Calculated properties

Formula & Symmetry & Case & Functional & Theoretical band gap [eV] \\
\hline
BaSr2Ag6 & P6/mmm & (10-10) facet, 21.4-Å-thick slab & DFT-PBEsol & 0.00 \\
Na2AgCl3 & Immm & (001) facet, 11.7-Å-thick slab & PBEsol+D3(BJ) & 2.67 \\
tetragonal scheelite BiVO4 & - & (101) facet, 4.7-Å-thick slab & r2SCAN+D3(BJ)-ATM & 3.49 \\
Y4PdNi & C2/c & - & DFT-PBEsol & 0.00 \\